Computed values

Calculations on Sc$_{5}$HfP$_{6}$ [C2/m] with r2SCAN yield a G of 77.6 GPa, a modulus of elasticity of 189 GPa, a negative ratio of transverse to axial strain of 0.21, a mass per unit volume of 4.39 g/cm³, an inverse volume compressibility of 110 GPa and an A$_{U}$ of 0.31. Calculations on Sr$_{3}$B$_{6}$O$_{11}$F$_{2}$ [P2$_{1}$] with r2SCAN yield a G of 49.0 GPa, a modulus of elasticity of 125 GPa, a negative ratio of transverse to axial strain of 0.27, a mass per unit volume of 3.71 g/cm³, an inverse volume compressibility of 87.5 GPa and an A$_{U}$ of 1.9. With r2SCAN, we obtain for La$_{3}$PtAl$_{3}$Ge$_{2}$ [P$\bar{6}$2m] a G of 21.4 GPa, a modulus of elasticity of 58.7 GPa, a negative ratio of transverse to axial strain of 0.37, a mass per unit volume of 6.80 g/cm³, an inverse volume compressibility of 74.6 GPa and an A$_{U}$ of 44. With r2SCAN, we obtain for Fe$_{4}$Pt [I4/m] a G of 85.6 GPa, a modulus of elasticity of 224 GPa, a negative ratio of transverse to axial strain of 0.31, a mass per unit volume of 11 g/cm³, an inverse volume compressibility of 197 GPa and an A$_{U}$ of 1.1. With r²SCAN+U, we obtain for Ca$_{2}$InMoO$_{6}$ [C2/m] a G of 66.4 GPa, a modulus of elasticity of 175 GPa, a negative ratio of transverse to axial strain of 0.32, a mass per unit volume of 5.12 g/cm³, an inverse volume compressibility of 157 GPa and an A$_{U}$ of 0.36. Calculations on C$_{20}$H$_{20}$N$_{4}$O$_{18}$Tb$_{2}$ [P$\bar{1}$] with r²SCAN+rVV10 yield a G of 13.1 GPa, a modulus of elasticity of 33.9 GPa, a negative ratio of transverse to axial strain of 0.30, a mass per unit volume of 2.60 g/cm³, an inverse volume compressibility of 23.6 GPa and an A$_{U}$ of 2.8. Calculations on Cu$_{2}$MgSnTe$_{4}$ [P$\bar{4}$2m] with r²SCAN+rVV10 yield a G of 18.9 GPa, a modulus of elasticity of 50.3 GPa, a negative ratio of transverse to axial strain of 0.33, a mass per unit volume of 5.49 g/cm³, an inverse volume compressibility of 49.8 GPa and an A$_{U}$ of 0.72. Calculations on MgPd$_{2}$Si [Cmcm] with r2SCAN yield a G of 50.4 GPa, a modulus of elasticity of 133 GPa, a negative ratio of transverse to axial strain of 0.32, a mass per unit volume of 7.21 g/cm³, an inverse volume compressibility of 115 GPa and an A$_{U}$ of 1.7. Calculations on C$_{15}$H$_{12}$BrNO [P2$_{1}$] with r²SCAN+rVV10 yield a G of 4.9 GPa, a modulus of elasticity of 13.1 GPa, a negative ratio of transverse to axial strain of 0.32, a mass per unit volume of 1.67 g/cm³, an inverse volume compressibility of 12.1 GPa and an A$_{U}$ of 5.3. Calculations on KAg$_{2}$SbS$_{3}$ [P$\bar{1}$] with r2SCAN yield a G of 10.9 GPa, a modulus of elasticity of 28.9 GPa, a negative ratio of transverse to axial strain of 0.32, a mass per unit volume of 4.47 g/cm³, an inverse volume compressibility of 26.3 GPa and an A$_{U}$ of 0.77. Calculations on Pd6PtGa2 [Fmmm] with r2SCAN yield a G of 39.8 GPa, a modulus of elasticity of 111 GPa, a negative ratio of transverse to axial strain of 0.40, a mass per unit volume of 12.1 g/cm³, an inverse volume compressibility of 177 GPa and an A$_{U}$ of 3.8. Calculations on Cu4AuZn8 [I4/mmm] with r2SCAN yield a G of 52.1 GPa, a modulus of elasticity of 135 GPa, a negative ratio of transverse to axial strain of 0.30, a mass per unit volume of 9.11 g/cm³, an inverse volume compressibility of 111 GPa and an A$_{U}$ of 0.37. With r2SCAN, we obtain for CuSiO$_{3}$·H$_{2}$O [R$\bar{3}$] a G of 43.7 GPa, a modulus of elasticity of 114 GPa, a negative ratio of transverse to axial strain of 0.31, a mass per unit volume of 3.30 g/cm³, an inverse volume compressibility of 99.6 GPa and an A$_{U}$ of 0.45. When it is measured, the density is 3.3 g/cm³ (dioptase). With r2SCAN, we obtain for BaPtAuZn$_{2}$ [I4mm] a G of 17.4 GPa, a modulus of elasticity of 48.4 GPa, a negative ratio of transverse to axial strain of 0.39, a mass per unit volume of 10 g/cm³, an inverse volume compressibility of 71.2 GPa and an A$_{U}$ of 1.9. With r2SCAN, we obtain for Sc4Co2PdZn [R-3m] a G of 52.6 GPa, a modulus of elasticity of 134 GPa, a negative ratio of transverse to axial strain of 0.27, a mass per unit volume of 5.74 g/cm³, an inverse volume compressibility of 97.5 GPa and an A$_{U}$ of 0.03. Calculations on NbCo$_{5}$Al$_{4}$ [P4/mmm] with r2SCAN yield a G of 120 GPa, a modulus of elasticity of 289 GPa, a negative ratio of transverse to axial strain of 0.21, a mass per unit volume of 6.85 g/cm³, an inverse volume compressibility of 166 GPa and an A$_{U}$ of 0.27. With r2SCAN, we obtain for Sc3Pd2Zn3 [P-62m] a G of 29.6 GPa, a modulus of elasticity of 80.3 GPa, a negative ratio of transverse to axial strain of 0.36, a mass per unit volume of 6.28 g/cm³, an inverse volume compressibility of 93.3 GPa and an A$_{U}$ of 0.30. With r²SCAN+rVV10, we obtain for C2H8CdCl3N [P21/c] a G of 6.1 GPa, a modulus of elasticity of 16.4 GPa, a negative ratio of transverse to axial strain of 0.34, a mass per unit volume of 2.41 g/cm³, an inverse volume compressibility of 15.8 GPa and an A$_{U}$ of 2.5. Calculations on ZnSc$_{5}$Se$_{4}$ [I4/m] with r2SCAN yield a G of 50.7 GPa, a modulus of elasticity of 126 GPa, a negative ratio of transverse to axial strain of 0.24, a mass per unit volume of 4.93 g/cm³, an inverse volume compressibility of 80.7 GPa and an A$_{U}$ of 0.66. With r2SCAN, we obtain for NiPdB [Fdd2] a G of 62.2 GPa, a modulus of elasticity of 170 GPa, a negative ratio of transverse to axial strain of 0.37, a mass per unit volume of 9.02 g/cm³, an inverse volume compressibility of 211 GPa and an A$_{U}$ of 1.2. With r2SCAN, we obtain for Hf$_{2}$IrAu$_{3}$ [P4mm] a G of 44.7 GPa, a modulus of elasticity of 124 GPa, a negative ratio of transverse to axial strain of 0.39, a mass per unit volume of 17.6 g/cm³, an inverse volume compressibility of 184 GPa and an A$_{U}$ of 16. With r2SCAN, we obtain for LaYGa$_{2}$ [Amm2] a G of 35.1 GPa, a modulus of elasticity of 87.5 GPa, a negative ratio of transverse to axial strain of 0.25, a mass per unit volume of 5.82 g/cm³, an inverse volume compressibility of 57.7 GPa and an A$_{U}$ of 0.48. With r2SCAN, we obtain for Ta$_{5}$NbRu$_{6}$ [Immm] a G of 94.4 GPa, a modulus of elasticity of 253 GPa, a negative ratio of transverse to axial strain of 0.34, a mass per unit volume of 14.1 g/cm³, an inverse volume compressibility of 265 GPa and an A$_{U}$ of 0.15. With r2SCAN, we obtain for ScHfAs2 [R-3m] a G of 69.8 GPa, a modulus of elasticity of 173 GPa, a negative ratio of transverse to axial strain of 0.24, a mass per unit volume of 7.75 g/cm³, an inverse volume compressibility of 111 GPa and an A$_{U}$ of 0.81.